| Compound | Symmetry | Method | Result |
|---|---|---|---|
| ordered BaSn0.25Ge0.75O3 | No. 1 | SevenNet-0+D3(BJ) (machine-learned potential) | atomic volume 18 Å³ per atom |
| ordered SnGe0.5Si1.5N4 | No. 9 | GGA-PBEsol | orientationally averaged electronic relative permittivity ε_r,∞ 5.116; direction-averaged n(0) 2.262 |